Computed values

GaLaCaO4 in Cmc2_1 was studied in DFT-r2SCAN, where its ε_inf equals 4.19, its frequency of the softest optical mode at the Brillouin-zone center equals 31 cm⁻¹, its maximum phonon frequency ω_max at Γ (with NAC) equals 767 cm⁻¹, its frequency of the softest polar mode equals 80 cm⁻¹ and its static birefringence Δn(0) equals 1.65.

Within DFT-PBEsol, PdRuSc2 in Fm-3m is found to have a net magnetic moment μ of 0.0 μB per atom.